According to ωB97M-V/C-PCM//B3LYP-D4, the aqueous reaction HF + SiH2(OSiH3)2 → SiH2F(OSiH3) + SiH3(OH) (undissociated molecules at 1 mol/L in pure water, no explicit solvent) (remark: checked against only a few measurements) has a Gibbs free energy of reaction at 25 °C of -24.3 kJ/mol. According to PBE0-D3(BJ)/SMD//B3LYP-D4, the reaction H3PO4 + Si(OH)(OSiH3)2(NHSiH3) → Si(OH)(OSiH3)(NHSiH3)(OP(O)(OH)2) + SiH3(OH) in aqueous solution (undissociated molecules at 1 mol/L in pure water, no explicit solvent) (remark: checked against only a few measurements) has a Gibbs free energy of reaction at 25 °C of 8.6 kJ/mol. At the ωB97M-V/SMD//B3LYP-D4 level, the aqueous reaction CH3COOH + Al(OH)2(OAl(OH)2(H2O))(H2O) → Al(OH)2(OC(O)(CH3))(H2O) + Al(OH)3(H2O) (undissociated molecules at 1 mol/L in pure water, no explicit solvent) (remark: checked against only a few measurements) shows a Gibbs free energy of reaction at 25 °C of 26.6 kJ/mol and an electronic energy change of the reaction of 32.9 kJ/mol. At the LC-ωPBE-D3(BJ)/SMD//B3LYP-D4 level, the solution-phase reaction H2O2 + Ga(OH)2(OGaF(OH)(H2O))(H2O) → GaF(OH)(OOH)(H2O) + Ga(OH)3(H2O) (H2O solvent) (undissociated molecules at 1 mol/L in pure water, no explicit solvent) (remark: checked against only a few measurements) shows a Gibbs free energy of reaction at 25 °C of 53.6 kJ/mol. At the LC-ωPBE-D3(BJ)/SMD//B3LYP-D4 level, the aqueous reaction H3PO4 + Si(OSiH3)3(OP(O)(OH)2) → Si(OSiH3)2(OP(O)(OH)2)2 + SiH3(OH) (undissociated molecules at 1 mol/L in pure water, no explicit solvent) (remark: checked against only a few measurements) shows a Gibbs free energy of reaction at 25 °C of -4.1 kJ/mol. According to r2SCAN-D4/SMD//B3LYP-D4, the aqueous reaction HOOCCOOH + Sn(OH)3(OGa(OH)2(H2O)) → Ga(OH)2(OC(O)(C(O)(OH)))(H2O) + Sn(OH)4 (undissociated molecules at 1 mol/L in pure water, no explicit solvent) (remark: checked against only a few measurements) has a Gibbs free energy of reaction at 25 °C of -25.1 kJ/mol. According to r2SCAN-D4/SMD//B3LYP-D4, the solution-phase reaction Si(CH3)2(NH2)(NHSiH3) + H2O → Si(OH)(CH3)2(NH2) + SiH3(NH2) (solvent: water) (undissociated molecules at 1 mol/L in pure water, no explicit solvent) (remark: checked against only a few measurements) has a Gibbs free energy of reaction at 25 °C of -43.4 kJ/mol. At the DLPNO-CCSD(T)/CBS//B3LYP-D4 plus ωB97M-V/SMD solvation level, the conversion of HF + Hf(OH)3(NHHf(OH)3) to Hf(OH)3(NH2) + HfF(OH)3 in water (undissociated molecules at 1 mol/L in pure water, no explicit solvent) (remark: checked against only a few measurements; the continuum hydrates HF too weakly) shows a Gibbs free energy of reaction at 25 °C of -119.7 kJ/mol. According to LC-ωPBE-D3(BJ)/SMD//B3LYP-D4, the solution-phase reaction Si(OH)(NH2)(SiH3)2 + H2O → Si(OH)2(NH2)(SiH3) + SiH4 (solvent: water) (undissociated molecules at 1 mol/L in pure water, no explicit solvent) (remark: checked against only a few measurements) has a Gibbs free energy of reaction at 25 °C of -105.9 kJ/mol. At the LC-ωPBE-D3(BJ)/SMD//B3LYP-D4 level, the solution-phase reaction H2O2 + GeH2(GeH3)2 → H2O + GeH2(GeH3)(OGeH3) (solvent: water) (undissociated molecules at 1 mol/L in pure water, no explicit solvent) (remark: checked against only a few measurements) shows a Gibbs free energy of reaction at 25 °C of -339.6 kJ/mol. At the PBE0-D3(BJ)/SMD//B3LYP-D4 level, the solution-phase reaction H2O2 + SiHF(OH)2 → H2O + SiF(OH)3 (solvent: water) (undissociated molecules at 1 mol/L in pure water, no explicit solvent) (remark: checked against only a few measurements) shows a Gibbs free energy of reaction at 25 °C of -438.7 kJ/mol. At the r2SCAN-D4/SMD//B3LYP-D4 level, the solution-phase reaction HF + Si(OH)2(NH2)2 → NH3 + SiF(OH)2(NH2) (solvent: water) (undissociated molecules at 1 mol/L in pure water, no explicit solvent) (remark: checked against only a few measurements; the continuum hydrates HF too weakly) shows a Gibbs free energy of reaction at 25 °C of -90.5 kJ/mol. At the ωB97M-V/C-PCM//B3LYP-D4 level, the solution-phase reaction HF + Zn(OH)(OZn(OH)(H2O)2)(H2O)2 → ZnF(OH)(H2O)2 + Zn(OH)2(H2O)2 (H2O solvent) (undissociated molecules at 1 mol/L in pure water, no explicit solvent) (remark: checked against only a few measurements) shows a Gibbs free energy of reaction at 25 °C of 21.1 kJ/mol. According to ωB97M-V/SMD//B3LYP-D4, the reaction of H3PO4 with GaCl2(NH2)(H2O) in aqueous solution to form NH3 and P(O)(OH)2(OGaCl2(H2O)) (undissociated molecules at 1 mol/L in pure water, no explicit solvent) (remark: checked against only a few measurements) has a Gibbs free energy of reaction at 25 °C of 19.7 kJ/mol and an electronic energy change of the reaction of 10.3 kJ/mol. At the r2SCAN-D4/SMD//B3LYP-D4 level, the solution-phase reaction H2O + SiH(GeH3)3 → SiH(OH)(GeH3)2 + GeH4 (solvent: water) (undissociated molecules at 1 mol/L in pure water, no explicit solvent) (remark: checked against only a few measurements) shows a Gibbs free energy of reaction at 25 °C of -45.8 kJ/mol. According to LC-ωPBE-D3(BJ)/SMD//B3LYP-D4, the solution-phase reaction H2O + Ge(OH)(GeH3)(SiH3)2 → Ge(OH)2(GeH3)(SiH3) + SiH4 (solvent: water) (undissociated molecules at 1 mol/L in pure water, no explicit solvent) (remark: checked against only a few measurements) has a Gibbs free energy of reaction at 25 °C of -18.3 kJ/mol. At the r2SCAN-D4/SMD//B3LYP-D4 level, the aqueous reaction H13FSi9 (SMILES F[Si]12[SiH2][SiH]3[SiH2][SiH]([SiH2][SiH]1[SiH2]3)[SiH2]2) + H2O → H15FOSi9 (SMILES O[Si]1(F)[SiH2][SiH]2[SiH2][SiH]([SiH3])[SiH2][SiH]1[SiH2]2) (undissociated molecules at 1 mol/L in pure water, no explicit solvent) (remark: checked against only a few measurements) shows a Gibbs free energy of reaction at 25 °C of -68.5 kJ/mol. At the DLPNO-CCSD(T)/CBS//B3LYP-D4 plus ωB97M-V/SMD solvation level, the aqueous reaction H3PO4 + [Si(O)(OH)2(OSiH3)]⁻ → [Si(O)(OH)2(OP(O)(OH)2)]⁻ + SiH3(OH) (undissociated molecules at 1 mol/L in pure water, no explicit solvent) (remark: checked against only a few measurements) shows a Gibbs free energy of reaction at 25 °C of -72.9 kJ/mol. According to r2SCAN-D4/SMD//B3LYP-D4, the aqueous reaction SiF(SiH3)3 + NH3 → HF + Si(NH2)(SiH3)3 (undissociated molecules at 1 mol/L in pure water, no explicit solvent) (remark: checked against only a few measurements; the continuum hydrates HF too weakly) has a Gibbs free energy of reaction at 25 °C of 68.8 kJ/mol. According to DLPNO-CCSD(T)/CBS//B3LYP-D4 plus ωB97M-V/SMD solvation, the aqueous reaction Si(NH2)3(NHBH2) + H3PO4 → BH2(NH2) + Si(NH2)3(OP(O)(OH)2) (undissociated molecules at 1 mol/L in pure water, no explicit solvent) (remark: checked against only a few measurements) has a Gibbs free energy of reaction at 25 °C of -90.2 kJ/mol. According to ωB97M-V/SMD//B3LYP-D4, the reaction of Si(OH)2(NH2)(NHSiH3) with H3PO4 in aqueous solution to form SiH3(NH2) and Si(OH)2(NH2)(OP(O)(OH)2) (undissociated molecules at 1 mol/L in pure water, no explicit solvent) (remark: checked against only a few measurements) has a Gibbs free energy of reaction at 25 °C of -43.5 kJ/mol and an electronic energy change of the reaction of -55.3 kJ/mol. At the ωB97M-V/SMD//B3LYP-D4 level, the aqueous reaction NH3 + Ti(OH)3(NHTi(OH)3) → Ti(OH)3(NH2) + Ti(OH)3(NH2) (undissociated molecules at 1 mol/L in pure water, no explicit solvent) (remark: checked against only a few measurements) shows a Gibbs free energy of reaction at 25 °C of -60.9 kJ/mol and an electronic energy change of the reaction of -59.2 kJ/mol. According to ωB97M-V/SMD//B3LYP-D4, the aqueous reaction H2O + GeH(OH)2(GeH3) → GeH4 + GeH(OH)3 (undissociated molecules at 1 mol/L in pure water, no explicit solvent) (remark: checked against only a few measurements) has a Gibbs free energy of reaction at 25 °C of -21.0 kJ/mol and an electronic energy change of the reaction of -4.1 kJ/mol. According to ωB97M-V/C-PCM//B3LYP-D4, the solution-phase reaction HF + Si(OH)(OSiH3)(NHSiH3)2 → SiH3(NH2) + SiF(OH)(OSiH3)(NHSiH3) (solvent: water) (undissociated molecules at 1 mol/L in pure water, no explicit solvent) (remark: checked against only a few measurements) has a Gibbs free energy of reaction at 25 °C of -71.9 kJ/mol. According to LC-ωPBE-D3(BJ)/SMD//B3LYP-D4, the conversion of H2O2 + Sn(OH)2(CH3)(OSn(OH)2(CH3)) to Sn(OH)3(CH3) + Sn(OH)2(CH3)(OOH) in water (undissociated molecules at 1 mol/L in pure water, no explicit solvent) (remark: checked against only a few measurements) has a Gibbs free energy of reaction at 25 °C of -0.4 kJ/mol. At the r2SCAN-D4/SMD//B3LYP-D4 level, the solution-phase reaction CH3C(O)OOH + Si2H6 → CH3COOH + SiH2(OH)(SiH3) (solvent: water) (undissociated molecules at 1 mol/L in pure water, no explicit solvent) (remark: checked against only a few measurements) shows a Gibbs free energy of reaction at 25 °C of -394.8 kJ/mol. According to ωB97M-V/SMD//B3LYP-D4, the solution-phase reaction HF + Si(GeH3)4 → SiF(GeH3)3 + GeH4 (solvent: water) (undissociated molecules at 1 mol/L in pure water, no explicit solvent) (remark: checked against only a few measurements; the continuum hydrates HF too weakly) has a Gibbs free energy of reaction at 25 °C of -72.3 kJ/mol and an electronic energy change of the reaction of -59.8 kJ/mol. According to ωB97M-V/C-PCM//B3LYP-D4, the solution-phase reaction HF + Ga(OH)2(SbH2)(H2O) → GaF(OH)2(H2O) + SbH3 (solvent: water) (undissociated molecules at 1 mol/L in pure water, no explicit solvent) (remark: checked against only a few measurements) has a Gibbs free energy of reaction at 25 °C of -39.2 kJ/mol. At the ωB97M-V/C-PCM//B3LYP-D4 level, the conversion of H2O2 + Zr(OH)3(OSi(OH)3) to Zr(OH)3(OOH) + Si(OH)4 in water (undissociated molecules at 1 mol/L in pure water, no explicit solvent) (remark: checked against only a few measurements) shows a Gibbs free energy of reaction at 25 °C of 9.0 kJ/mol. According to ωB97M-V/C-PCM//B3LYP-D4, the solution-phase reaction H2O2 + In(OH)2(NHIn(OH)2(H2O))(H2O) → In(OH)2(OOH)(H2O) + In(OH)2(NH2)(H2O) (H2O solvent) (undissociated molecules at 1 mol/L in pure water, no explicit solvent) (remark: checked against only a few measurements) has a Gibbs free energy of reaction at 25 °C of 13.7 kJ/mol. At the ωB97M-V/SMD//B3LYP-D4 level, the solution-phase reaction HF + Si(OH)2(GeH3)2 → SiF(OH)2(GeH3) + GeH4 (solvent: water) (undissociated molecules at 1 mol/L in pure water, no explicit solvent) (remark: checked against only a few measurements; the continuum hydrates HF too weakly) shows a Gibbs free energy of reaction at 25 °C of -146.1 kJ/mol and an electronic energy change of the reaction of -138.9 kJ/mol. According to r2SCAN-D4/SMD//B3LYP-D4, the solution-phase reaction NH3 + Si(OH)2(SiH3)2 → Si(OH)2(NH2)(SiH3) + SiH4 (solvent: water) (undissociated molecules at 1 mol/L in pure water, no explicit solvent) (remark: checked against only a few measurements) has a Gibbs free energy of reaction at 25 °C of -75.5 kJ/mol.